Compound & Symmetry & Case & Theory & Remark & E − E(I-4m2 ordering) [meV atom⁻¹] \\
\hline
tetragonal CaMgNH & I4$_{1}$md & - & DFT-PBEsol & doubtful: it includes the strain energy of another functional's geometry & -19.12 \\
orthorhombic Al$_{2}$BP$_{3}$ & C222$_{1}$ & ordered variant in C2 & PBE+D3(BJ) & doubtful: it includes the strain energy of another functional's geometry & -81.40 \\
orthorhombic ScGeSbTe$_{4}$ & Cccm & - & DFT-PBE & - & 13.12 \\
tetragonal Zn$_{3}$SeTe$_{2}$ & I-4m2 & ordered variant in Imm2 & AM05 & doubtful: it includes the strain energy of another functional's geometry & -0.001 \\
orthorhombic In$_{3}$P$_{2}$Sb & C222 & - & DFT-PBE & doubtful: it includes the strain energy of another functional's geometry & -0.160 \\
orthorhombic Ga$_{3}$PSb$_{2}$ & C222 & - & r²SCAN+rVV10 & doubtful: it includes the strain energy of another functional's geometry & -8.720 \\
orthorhombic Ga$_{3}$As$_{2}$Sb & C222$_{1}$ & - & DFT-r2SCAN & doubtful: it includes the strain energy of another functional's geometry & -7.286 \\
orthorhombic In$_{3}$P$_{2}$As & C222 & - & DFT-PBE & - & -0.216 \\
orthorhombic GeSc$_{2}$Te$_{4}$ & Cmme & - & PW91 & doubtful: it includes the strain energy of another functional's geometry & 7.910 \\
orthorhombic GeScBiTe$_{4}$ & Cccm & - & DFT-r2SCAN & - & -14.83 \\
HfSnS4 & Pmma & - & DFT-PBE & - & 1.713 \\
orthorhombic In$_{3}$PAs$_{2}$ & C222 & - & DFT-PBEsol & - & -0.448 \\
orthorhombic In$_{2}$AlSb$_{3}$ & C222$_{1}$ & - & DFT (LDA) & - & -4.997 \\
orthorhombic Ga$_{3}$P$_{2}$As & C222 & - & DFT-PBE & - & -0.473 \\
orthorhombic In$_{3}$Sb$_{2}$As & C222$_{1}$ & - & DFT-PBEsol & doubtful: it includes the strain energy of another functional's geometry & -6.627 \\
orthorhombic SnBi$_{2}$Se$_{4}$ & Fmmm & - & GFN1-xTB (tight binding) & - & 9.762 \\
orthorhombic Al$_{3}$PAs$_{2}$ & C222$_{1}$ & - & DFT (LDA) & doubtful: it includes the strain energy of another functional's geometry & -1.962 \\
InGa2As3 & C2221 & - & DFT-HSE06 & doubtful: it includes the strain energy of another functional's geometry & -5.661 \\